DFT results

According to AM05, monoclinic AgAuAl2O4 [C2/m] (remark: doubtful: it includes the strain energy of another functional's geometry) has a formation energy from the elements of -1.92 eV per atom. At the MACE-MPA-0 (machine-learned potential) level, the neutral Cr_Co defect in monoclinic CrCo4 [C2/m] (30-site supercell, μ_Co at the Co-rich limit) shows an E_form of -0.07 eV. At the HSE06 level, the neutral Va_O defect (next to 3 Ge and 1 Mg) in trigonal Mg4Sn3Ge3O16 [P3m1] (26-atom supercell) shows a calculated largest eigenvalue gap in the neighborhood of the Fermi level of 3.334 eV and a calculated energy gap between occupied and unoccupied states of 3.334 eV. At the MS2 level, the neutral Va_Sr defect in trigonal Sr2OsO6 [P-3] (supercell size: 27 atoms, reference: pure elements) (remark: doubtful: it includes the strain energy of another functional's geometry) shows an E_form of 7.31 eV.